Simulation summary

| formula | symmetry | system | measured | theory | remark | result |
|---|---|---|---|---|---|---|
| YScInN3 | P2_1/m | - | - | DFT (LDA) | - | theoretical maximum bandgap in the neighbourhood of the Fermi energy 0.851 eV; theoretical energy gap between occupied and unoccupied states 0.851 eV |
| (100) Ni2GeSi surface | Pmn2_1 | 3.4 Å film | - | DFT (PBE) | - | average DOS within approximately ±0.2 eV of the Fermi level 0.690 states/eV per atom |
| W4S5Te3 | Cm | - | - | r²SCAN+D3(BJ) | doubtful: it includes the strain energy of another functional's geometry | enthalpy of formation -0.6 eV per atom |
| CdMgS2 | P3m1 | neutral Mg vacancy (VMg), 36-atom cell, from the pure elements | - | DFT (PBE) | - | energy of formation 5.8 eV |
| Ca2Ge | Fm-3m | neutral Ge vacancy, 48-atom cell, Ge-rich | - | PET-OMat-S (machine-learned potential) | - | energy of formation 2.6 eV |
| HAlO2 | Cmc21 | neutral H vacancy, under +0.8% of biaxial strain in the (010) plane, 32-atom cell, from the pure elements | - | PBE+D3 | doubtful: it includes the strain energy of another functional's geometry | energy of formation 3.2 eV |
| MoW2O9 | Cmmm | - | - | DFT (PBEsol) | - | bulk modulus K 181 GPa |
| ScGa2AlO6 | R3 | In substituting for Ga (InGa) (site 2 of 2), 1 in 8 | - | vdW-DF-cx | doubtful: it includes the strain energy of another functional's geometry | energy of substitution 1.3 eV |
| m-gallium monotelluride | - | - | formation enthalpy = -78.8 kJ/mol (298 K, calorimetry) | PET-MAD-S 1.6 (machine-learned potential) | doubtful: it includes the strain energy of another functional's geometry | enthalpy of formation -0.4 eV per atom |
| (10-10) Pb4S3Se surface | R-3m | 4.9 Å film | - | revPBE | - | ionization potential 4.6 eV |
| SrLiFeO3 | P2/m | - | - | SCAN | - | average DOS within approximately ±0.4 eV of the Fermi level 0.033 states/eV per atom; spin polarization near EF -82.26 %; maximum atom-resolved spin moment 2.647 μ_B |
| tetralithium silicate | P-1 | N substituting for O (NO) (site 2 of 4), 1 in 16 | - | HSE03 | - | theoretical maximum bandgap in the neighbourhood of the Fermi energy 3.107 eV; theoretical energy gap between occupied and unoccupied states 2.121 eV; total spin moment ms of the cell 1 μ_B; maximum atom-resolved spin moment 0.522 μ_B |
| (110) NiCu3 surface | Pmmm | 8.2 Å film | - | DFT (PBEsol) | - | vacuum work function 5.0 eV |
| VMoN2 | P63/mmc | (10-10) surface, 7.3 Å film | - | DFT (LDA) | - | average DOS within approximately ±0.2 eV of the Fermi level 0.486 states/eV per atom |
| MoWS4 | C2/m | two-dimensional structure, 3 layers | - | vdW-DF-C09 | - | conduction band minimum below the vacuum level 4.3 eV |
| Cs4Ba5Na3 | Amm2 | - | - | DFT (PBEsol) | - | atomic volume 60 Å3/atom |
| Al2AsP | P-4m2 | - | - | PW91 | - | theoretical band gap 1.2 eV |
| Mo3WSe2Te6 | Pmm2 | - | - | rev-vdW-DF2 | - | mean W–neighbor distance (6 nearest neighbors) 2.725 angstrom |
| InGaAl2N4 | P-42m | - | - | hybrid DFT (HSE06) | - | theoretical maximum bandgap in the neighbourhood of the Fermi energy 3.132 eV; theoretical energy gap between occupied and unoccupied states 3.132 eV |
| (110) B2 AlNi surface | Pm-3m | 10.2 Å film | - | DFT (LDA) | doubtful: it includes the strain energy of another functional's geometry | specific surface energy 2.1 J m⁻² |
| HfZrGe2O8 | I-4 | Ga substituting for Ge (site 2 of 2), 1 in 4 | - | DFT (PBEsol) | - | energy of substitution 1.6 eV |
| (100) orthorhombic zinc silicon nitride surface | Pna2_1 | 7.9 Å film | - | HSE06@PBE | - | theoretical Eg (direct) 3.442 eV |
| Ti2CN | R-3m | - | - | DFT (PBE) | - | enthalpy of formation -1.3 eV per atom |
| NbNBr | P3m1 | two-dimensional structure, 3 layers | - | DFT (LDA) | doubtful | vacuum work function 5.0 eV |
| Cs2AgCuO2 | C2/m | - | - | DFT (PBE) | - | bulk modulus K 18 GPa |
| aluminium antimonide | - | Si substituting for Sb (SiSb) in a sheet, 1 in 18 | - | DFT (PBEsol) | doubtful | vacuum work function 4.2 eV |
| Mo3S4Se2 | Cm | two-dimensional structure, 1 layer | - | PBE+D3(BJ) | - | cleavage energy Ecl 0.5 J m⁻² |
| ZrSSe | P3m1 | two-dimensional structure, 2 layers | - | HSE06@PBE | doubtful | ionization potential 6.1 eV |
| HfSTe | P3m1 | two-dimensional structure, 1 layer | - | vdW-DF-C09 | - | enthalpy of formation -1.2 eV per atom |
| BaThTe4 | C2/m | (110) surface, 11.4 Å film | - | DFT (r2SCAN) | - | specific surface energy 0.5 J m⁻² |
| (100) NbWO4 surface | Cmmm | 10.4 Å film | - | DFT (LDA) | - | average DOS within approximately ±0.2 eV of the Fermi level 0.483 states/eV per atom |
| (110) zinc-blende gallium bismide surface | - | 4.5 Å film | - | DFT (PBEsol) | - | mean nearest-neighbour distance 2.705 angstrom; vertical distance between the film's topmost and bottommost nuclei 2.869 angstrom; separation of the closest pair of atoms 2.705 angstrom |